Computed values

r²SCAN+rVV10 run on zinc-blende cadmium sulfide finished: B_0 = 63 GPa [measured: CdS (P63mc): bulk modulus = 64.3 GPa]